Calculated properties

Measurements on Cu2S (chalcocite, P21/c) find a formation enthalpy of -79.5 kJ/mol (298.15 K). We ran r²SCAN+rVV10 on Cu2S [Cmcm] (ISPIN = 1) and found that its ΔEf is -0.2 eV/atom.

When Cr3TeSe2 [Cmcm] is calculated with r²SCAN+rVV10, the magnetic moment per atom is 2.0 Bohr magnetons per atom.

When Co3Pd4 [I4/mmm] is calculated with DFT-r2SCAN (remark: the magnetic order is undecided), the magnetic moment per atom is 1.0 Bohr magnetons per atom.

When MoCrGaTe4 [R3m] is calculated with r²SCAN+rVV10, the theoretical density is 6.64 g/cm^3, the formation energy ΔEcp relative to the most competing phases is 75 meV/atom, the cohesive energy is 3.57 eV/atom and the total DOS at the Fermi energy is 0.25 per eV per atom.

When Ti8MnCu7 [P4mm] (double counting: fixed, bands: pbesol, kelvin: 600) is calculated with PBEsol+DMFT at 600 K with a fixed double counting, paramagnetic, the paramagnetic DMFT band gap is 0.0 eV, the DMFT local moment m_loc on long timescales is 2.88 μ_B and the DMFT instantaneous local magnetic moment is 3.17 μ_B.

When ordered AlSb0.5As0.5 [I-42d] is calculated with DFT-HSE06, the computed energy band gap is 1.8 eV.

When BaAlSn3 [P3] is calculated with DFT-r2SCAN, the V/N is 32 Å³ per atom.

When the Sc2SrBa2O6(001) surface [I4/mmm] is calculated with DFT-r2SCAN, the E_surf is 0.6 J m⁻².

Experiment gives SnSe (Pnma) a cohesive energy of 619 kJ/mol (heats of formation). Experiment gives SnSe (orthorhombic, Pnma) a density of 6.19 g/cm³. When α-SnSe [Pnma] (no spin) is calculated with r²SCAN+rVV10, the theoretical density is 6.04 g/cm^3 and the cohesive energy is 3.56 eV/atom.

We ran r²SCAN+U+rVV10 on MnCdGeO4 [Pnma] and found that its ΔEf is -1.8 eV/atom.

We ran DFT-r2SCAN on the (110) surface of VCoAl2 [P4/mmm] and found that its E_surf is 2.2 J m⁻².

When GaSe [Pbca] is calculated with G₀W₀@r²SCAN, the computed difference between the direct and fundamental G0W0 band gaps without excitonic effects is 0.15 eV.

We ran DFT-r2SCAN on NbHfBa2Te6 [P3] and found that its ΔEf is -1.2 eV/atom.

When NbNi3O6 [P-1] is calculated with r²SCAN+U, the ΔEf is -1.8 eV/atom.

We ran r²SCAN+U on Nb2VO5 [P21] and found that its ΔEf is -2.7 eV/atom.

We ran DFT-PBEsol on OsBaO3 [P6_3/mmc] and found that its K0 is 143 GPa.

When Ni17Fe15 [R-3m] is calculated with DFT-PBEsol, the theoretical density is 8.83 g/cm^3, the formation energy ΔEcp relative to the most competing phases is 82 meV/atom and the total DOS at the Fermi energy is 1.07 per eV per atom.

We ran DFT-r2SCAN on Cs4AgAu3 [Im-3m] and found that its theoretical density is 6.39 g/cm^3, its formation energy ΔEcp relative to the most competing phases is 42 meV/atom and its cohesive energy is 2.22 eV/atom.

We ran r²SCAN+U on MoCoNi2O6 [R3] and found that its theoretical density is 5.91 g/cm^3 and its formation energy ΔEcp relative to the most competing phases is 75 meV/atom.

Measurements on ZrN (NaCl type, Fm-3m) find a cohesive energy of 7.52 eV per atom. Measurements on ZrN (cubic, Fm-3m) find a density of 7.3 g/cm³ (293 K). We ran DFT-r2SCAN on ZrN [Immm] (ISPIN = 1) and found that its theoretical density is 6.90 g/cm^3, its cohesive energy is 6.75 eV/atom and its total DOS at the Fermi energy is 0.437 per eV per atom.

We ran r²SCAN+rVV10 on AlZn3Sb3 [Pmn2_1] and found that its magnetic moment per atom is 0.0 Bohr magnetons per atom.

When RuFeCo2S5 [I-4] is calculated with r²SCAN+rVV10, the ΔEf is -0.5 eV/atom.

When Co4BaN2 [P-1] is calculated with DFT-r2SCAN, the theoretical density is 6.68 g/cm^3, the formation energy ΔEcp relative to the most competing phases is 53 meV/atom, the cohesive energy is 4.60 eV/atom and the total DOS at the Fermi energy is 0.57 per eV per atom.

When WRuO5 [C2] is calculated with r²SCAN+rVV10, the V/N is 11 Å³ per atom.